Simulation summary

1. Rh3Sm2Ge in R-3m: r2SCAN meta-GGA Im ε_inter at ħω = 0.5 eV 36, Im ε_inter at ħω = 0.75 eV 45, Im ε_inter at ħω = 1 eV 31, Im ε_inter at ħω = 1.25 eV 35, Im ε_inter at ħω = 1.5 eV 32, Im ε_inter at ħω = 2 eV 25